## hfac ligand loss on Ir(111) (AlH(hfac)* → AlH* + hfac*), hfac: hexafluoroacetylacetonate
rev-vdW-DF2 results
remark: this method puts whole depositions too far uphill; a bond is so stretched that an adsorbate may be little more than its pieces
reaction energy with each species adsorbed separately: 1.38 eV

## reaction cyclo[CH2CH2CHCHCH]* → CpH* + H* on Si-terminated C49-TiSi2(021) (axes a < c < b)
r2SCAN+rVV10//rev-vdW-DF2 results
remark: not checked against measurements
reaction energy with each species adsorbed separately: -0.03 eV

## the reaction CCCC* → 2 C2* on Ru(10-15)
rev-vdW-DF2 results
remark: not checked against measurements
reaction energy with each species adsorbed separately: -1.13 eV

## non-crystalline Al2O3 with 7.2 surface OH groups per square nanometer, reaction O-H* + MoOCl4 → O-MoOCl3* + HCl at a full inhibitor layer of butylphosphonic acid (bound by BuPO3H2 + OH* → PC4H10O3* + H2O; 5.4 per nm²), less one molecule per cell,, 1.11 nm² supercell
rev-vdW-DF2//r2SCAN+rVV10 results
remark: not checked against measurements; one patch of a glass that a learned potential made; the reference layer relaxed to a lower form; the slab has a lower form
ΔE_rxn (separated reactants → separated products): 0.42 eV